{"formula": "TiMoCoAl5", "sg": "P4/mmm, no. 123", "case": "vanadium substitutional on molybdenum, site fraction 1/4", "xc": "PBE", "lattice constant a [Å]": 3.744, "lattice constant c [Å]": 8.377, "mean distance from the doped site to its 12 nearest neighbours [Å]": 2.770, "change in volume per atom [%]": -0.192}
{"formula": "chromium oxide bromide (CrOBr)", "case": "nanosheet", "xc": "PBEsol", "lattice constant a [Å]": 3.254, "lattice constant b [Å]": 3.831, "mean distance to the nearest neighbour [Å]": 2.126, "height between the outermost atoms [Å]": 5.316, "mean distance from Br to its 2 nearest neighbours [Å]": 2.450}